[DD-PBE0 on HSE06 geometries] HfSiO4 in I41/amd, P on Si's site next to a vacancy of Si, charge 0, spin 1/2, about C1 symmetry, nucleus: O with 1 O at 1.31 Å, part of the defect and with the most spin: isotropic ¹⁷O hyperfine coupling a = -61.6 MHz, axial ¹⁷O hyperfine coupling b (A∥ = a + 2b) = -118 MHz, quadrupole coupling eQVzz/h of ¹⁷O = 19.2 MHz, net spin on the atom (in its Voronoi cell) = 0.682 electrons
[HSE06-D3(BJ) on r²SCAN+rVV10 geometries] PtSSe stacked AbC CaB on a PtS₂ layer, its S side down and Se side up (S-Pt-Se), sites lettered from the bottom, anions in capitals, strained to a common lattice (remark: not checked against measurements): electrostatic potential step (vacuum above minus below) = 762.3 mV
[rev-vdW-DF2//r²SCAN+rVV10] pristine (110) facet of rutile-phase SnO₂, etch step ClF3(g) → ClF2 (on 1 O) + F (on 1 Sn) (ClF3 breaking its Cl-F bond), 1.29 nm² cell (remark: not checked against measurements; sensitive to the slab's thickness): adsorption energy before reaction (negative if bound) = -0.87 eV, reaction energy (from the separated reactants to the product) = -2.09 eV
[r²SCAN] amorphous In-Ga-Zn oxide (In:Ga:Zn = 3:2:1), O atom (of a hydroxyl; neighbours Ga at 1.96 Å (which has 4 O), Zn at 2.07 Å (4 O), Ga at 2.09 Å (4 O); H at 0.980 Å; 0.98 Å from the defect) at interstitial H (charge -1; as a hydroxyl; nearest metals Ga at 2.3 Å, Ga at 2.6 Å, Zn at 2.6 Å, Ga at 2.7 Å and In at 2.9 Å) (remark: not checked against measurements; a learned potential made the glass; it may ionize in a larger cell; metals trap two of the electrons, and in HSE06 such forms are almost never as stable as charge +1; without the cell's charged background, about 0.2 eV higher per unit of positive charge; with the core hole its sign may differ): initial-state O 1s binding-energy shift (relative to its element's mean in the defect-free film) = 1.64 eV, initial-state O 1s binding-energy shift (relative to the same atom without the defect) = 1.50 eV
[PBEsol on r²SCAN+rVV10 geometries] a free-standing (101) film of 6 cation layers cut from tetragonal (P42/nmc) Hf0.5Zr0.5O2, indexed on a 3.6 × 3.6 × 5.2 Å cell, Hf and Zr in alternate planes, bare, doped with 1 Ce for Hf per 45 Å² cell, dopants in the outermost cation layer (remark: the same calculation in r2SCAN+rVV10 missed its lab check): segregation energy from the film's middle (negative if favorable) = -1.022 eV per Ce
[r²SCAN with a full core hole] low-density non-crystalline InGaZnO₄ (mass density 5.53 g/cm³), O atom (neighbours Ga at 1.82 Å (which has 4 O), Ga at 1.83 Å (4 O), In at 2.10 Å (5 O)), defect-free, quenched sample 8, 1 eV broadening, energy scale calibrated to ZnO's measured peak (remark: such values missed their lab check; a learned potential made the glass): onset of the O K-edge absorption (where the cross-section reaches 0.25 Mb) = 532.52 eV, centroid of the O K-edge absorption (over 528 to 548 eV) = 539.01 eV, peak energy of the O K-edge absorption (1st of 2 peaks) = 533.8 eV, peak energy of the O K-edge absorption (2nd of 2 peaks) = 537.5 eV
[LC-ωPBE-D3(BJ)/SMD//B3LYP-D4] aqueous cleavage of the Sn-O bond of Sn(OH)3-OSn(OH)2CH3 (a cluster model of a tin-oxo resist) by F⁻, 3 further explicit waters, etchant at 1 mol/L, a path on which the metal first binds the new group (remark: this method missed its lab check; the metal has fewer neighbors than in many solids, so may react far more easily than its film; the metal may hold too few waters; ωB97M-V's barriers on metals are below measured ones; forms with a further bridge, which can be much lower, were left out): Gibbs energy barrier at 25 °C (largest rise from the reactants or any minimum reached first) = 42.3 kJ/mol, log10 of the Eyring rate per bond in s⁻¹ (25 °C, 1 mol/L of etchant) = 5.4
[HSE] hexagonal BN, Si_{B}-Si_{B}, at the measured lattice, charge +1, spin 1/2, about C1 symmetry, nucleus: N with 1 B at 1.43 Å and 2 Si at 1.65 to 1.71 Å, 1.71 Å from the atom with the most spin: isotropic ¹⁴N hyperfine coupling a = 20.2 MHz, axial ¹⁴N hyperfine coupling b (A∥ = a + 2b) = 4.03 MHz, quadrupole coupling eQVzz/h of ¹⁴N = -1.82 MHz, field-gradient asymmetry η = 0.22, net spin on the atom (in its Voronoi cell) = 0.077 electrons, net s spin on the atom (in its PAW sphere) = 0.007 electrons
[optB86b-vdW on r²SCAN geometries] CW in P6̄m2, no. 187, Fe hopping between interstitial positions (remark: not checked against measurements): migration barrier (within the (001) plane) = 2.78 eV, upper bound on the migration barrier (in all three dimensions) = 4.71 eV, solution energy at the highest saddle (against bulk Fe) = 8.73 eV
[HSE06 on r²SCAN+rVV10 geometries] layered hexagonal phase of Al₀.₇₅Sc₀.₂₅N containing calcium at 2.08% and silicon at 2.08% of the cation sites, constrained to stay flat, stress-free, one quasi-random Al34Sc12SiCaN48 cell (remark: not checked against measurements): highest filled level relative to the wurtzite phase's (aligned at the anions) = 1.14 eV, lowest empty level relative to the wurtzite phase's (aligned at the anions) = -0.42 eV
[G0W0@ωB97X-D3(BJ)//ωB97X-D3(BJ)] gaseous CF2ClBr, name: bromochlorodifluoromethane: binding energy of occupied level 1 (counted from the highest, with levels of like energy grouped) = 11.6 eV, binding energy of occupied level 2 (counted from the highest, with levels of like energy grouped) = 13.0 eV, binding energy of occupied level 3 (counted from the highest, with levels of like energy grouped) = 13.0 eV, binding energy of occupied level 4 (counted from the highest, with levels of like energy grouped) = 13.9 eV, binding energy of occupied level 5 (counted from the highest, with levels of like energy grouped) = 16.1 eV, binding energy of occupied level 6 (counted from the highest, with levels of like energy grouped) = 16.1 eV
[PBEsol on HSE06 geometries] SiO₂ on (001)-oriented Si₀.₅Ge₀.₅ strained to match the silicon lattice, interstitial H (charge 0; spin moment 1 μB; 0.6 Å into the amorphous SiO2 from the interface; nearest its centre are H at 0.0 Å, Si at 1.5 Å and O at 2.5 Å) in a stack (remark: atoms' shifts narrowly missed their lab check; one small model of the interface; the alloy is an ordered stand-in; includes a wider rearrangement of the stack): initial-state O 1s binding-energy shift caused by the defect (one atom 3.1 Å from the defect's centre) = 0.09 eV, initial-state Si 2p binding-energy shift caused by the defect (one atom 3.2 Å from the defect's centre, the 3rd highest in value of 3 sorts there) = -0.02 eV, initial-state Si 2p binding-energy shift caused by the defect (one atom 3.2 Å from the defect's centre, the 2nd highest in value of 3 sorts there) = 0.06 eV, initial-state Si 2p binding-energy shift caused by the defect (one atom 3.2 Å from the defect's centre, the highest in value of 3 sorts there) = 0.39 eV, initial-state Si 2p binding-energy shift caused by the defect (one atom 3.3 Å from the defect's centre) = 0.46 eV, initial-state O 1s binding-energy shift caused by the defect (one atom 3.4 Å from the defect's centre) = 0.02 eV
[r²SCAN-D4//ωB97X-D3(BJ)] gas-phase dissociative ionization e⁻ + WO2(OtBu)2 → WO2(OtBu) + OtBu⁺ (rearranged) + 2 e⁻ (remark: not checked against measurements): thermochemical threshold energy at 0 K = 10.69 eV
[HSE] oxygen vacancy close to the interface between SiO₂ and the polar faces of 4H-SiC (model 3), 3.2 Å into the amorphous SiO2 from interface 1, the Si face, (0001), of 4H-SiC against SiO2, at a site bonded to 2 Si (remark: one site in one model; a metastable level; this method missed its lab check): transition level above valence band of 4H-SiC (+2/+1) = 0.74 eV, transition level below conduction band of 4H-SiC (+2/+1) = 2.39 eV, transition level above valence band of amorphous SiO2 (+2/+1) = 3.36 eV, transition level below conduction band of amorphous SiO2 (+2/+1) = 4.12 eV
[ωB97M-V/C-PCM//B3LYP-D4 with no outer waters] reaction of [HfF₃(H₂O)₅]⁺ with F⁻ in water to give dissolved [HfF₄(H₂O)₄] and H₂O (remark: the same calculation in ωB97M-V/SMD missed its lab check; a structure keeps a stray imaginary mode): log10 of the binding constant at 25 °C = 22.4
[r²SCAN+rVV10//rev-vdW-DF2] the reaction Rh(MeCp)(chd)* → Rh(cyclo[C(CH2)CHCHCHCH])(chd)* + H* on Rh(211) precovered with 1.7 (MeCp) per nm², 1.78 nm² cell, chd: 1,3-cyclohexadiene (remark: the same calculation in rev-vdW-DF2 missed its lab check on clean surfaces' barriers; the layer has a lower arrangement that the search missed; the slab's lower magnetic state isn't used): energy of the transition state relative to the gas-phase reactant = -2.40 eV, energy of the transition state less that on the clean surface, both relative to the gas = 0.87 eV
[HSE] diamond cubic Si, N_{Si}-B_{Si}, net spin 0 μB at charge 0 and 1 μB at charge -1 (remark: such values missed their lab check): relaxation energy (charge 0, from the geometry of charge -1) = 0.08 eV, Huang Rhys factor (charge 0, from the geometry of charge -1) = 2.3, effective phonon energy (charge 0, along the 0/-1 configuration coordinate) = 35 meV, relaxation energy (charge -1, from the geometry of charge 0) = 0.07 eV, Huang Rhys factor (charge -1, from the geometry of charge 0) = 2.1, effective phonon energy (charge -1, along the 0/-1 configuration coordinate) = 32 meV
[r²SCAN with semicore states] amorphous indium gallium oxide with an atomic In:Ga ratio of 1:2, O atom (bonded to 3 Ga at 1.85 to 1.99 Å), defect-free, quenched sample 3 (remark: such values missed their lab check; a learned potential made the glass): quadrupole coupling C_Q of ¹⁷O = 4.54 MHz
[PBEsol on HSE06 geometries] amorphous Al2O3 on amorphous InGaZnO4, O vacancy with added F (charge +1; 6.0 Å into the amorphous InGaZnO4 from the interface; nearest its centre are F at 0.0 Å, Zn at 2.0 Å and In at 2.1 Å) in a stack (remark: atoms' shifts narrowly missed their lab check; one small model of the interface; includes a wider rearrangement of the stack): initial-state O 1s binding-energy shift caused by the defect (one atom 2.6 Å from the defect's centre) = 0.42 eV, initial-state O 1s binding-energy shift caused by the defect (one atom 2.7 Å from the defect's centre) = 0.42 eV, initial-state O 1s binding-energy shift caused by the defect (mean over 2 atoms 2.9 Å from the defect's centre) = 0.21 eV, initial-state Ga 2p binding-energy shift caused by the defect (one atom 3.4 Å from the defect's centre) = 0.15 eV, initial-state O 1s binding-energy shift caused by the defect (one atom 3.5 Å from the defect's centre, the lower in value of 2 sorts there) = 0.09 eV, initial-state O 1s binding-energy shift caused by the defect (one atom 3.5 Å from the defect's centre, the higher in value of 2 sorts there) = 0.19 eV
[r²SCAN+rVV10] isolated slab with 6 metal-atom layers built from bulk P21/c Hf₀.₅Zr₀.₅O₂ in the (001) orientation, Hf and Zr in alternate planes, 2×1 cell, bare, doped with 1 Zn for Hf and 1 O vacancy per 53 Å² cell, dopants in the second cation layer at the face with the lower vacuum level before doping (remark: not checked against measurements): mean change on doping in the bond vectors of cation layer 1 (counted from the face with the higher vacuum level before doping) = 0.03 Å, mean change on doping in the bond vectors of cation layer 2 (counted from the face with the higher vacuum level before doping) = 0.04 Å, mean change on doping in the bond vectors of cation layer 3 (counted from the face with the higher vacuum level before doping) = 0.07 Å, mean change on doping in the bond vectors of cation layer 4 (counted from the face with the higher vacuum level before doping) = 0.16 Å, mean change on doping in the bond vectors of cation layer 5 (counted from the face with the higher vacuum level before doping) = 0.65 Å, mean change on doping in the bond vectors of cation layer 6 (counted from the face with the higher vacuum level before doping) = 0.75 Å
[HSE06 ΔSCF on r²SCAN geometries] wurtzite GaN, Auᵢ, charge +1, atom: Au with 2 N at 1.97 to 2.04 Å and 4 Ga at 2.26 to 2.73 Å, part of the defect (remark: such values missed their lab check, which had only other elements; the frozen core may make Au's shifts too large): core-level Au 4f binding-energy shift (relative to Au on Ga's site at charge -2) = 3.90 eV
[rev-vdW-DF2] (2×1) phase of H on Ge(100) with all dimers doubly occupied (one H per dimer atom), ordered monolayer of the alkene C14H25F3 (Ge-H* + R-CH=CH2 → Ge-CH2CH2R*, R = 12,12,12-trifluorododecyl), 3.13 molecules per nm², 2 per cell (remark: not checked against measurements): reaction energy per molecule (from the uncoated surface and the gas, negative if favourable) = -2.23 eV, reaction energy per area (from the uncoated surface and the gas, negative if favourable) = -7.0 eV/nm²
[RPBE] interfacial Ru replacing Cu in the CSL-matched θ-CuAl₂/TiN (001)/(001) interface with Al-terminated θ-CuAl₂, one solute atom per 0.72 nm², matched at 1:4 surface cells, rotated by 0°, TiN strained by 0.3% and 0.3% (remark: the same calculation in r2SCAN missed its lab check; an idealized interface, with no sites tried inside the TiN): Rice-Wang change in the work of separation per solute atom (negative if embrittling) (solute on the CuAl2 fracture surface) = 0.56 eV
[HSE06 on r²SCAN geometries] amorphous multicomponent oxide with In, Ga and Zn cations in a mole ratio of 5:1:3, Zn atom (bonded to 5 O; 3.45 Å from the defect) at an O vacancy (charge 0; the missing O was bonded to 2 In and 2 Zn; nearest metals Zn at 1.5 Å, In at 1.9 Å, In at 2.0 Å, Zn at 2.9 Å and Zn at 3.5 Å) (remark: such values missed their lab check; a learned potential made the glass; the structure isn't a minimum in HSE06): quadrupole coupling C_Q of ⁶⁷Zn = -12.0 MHz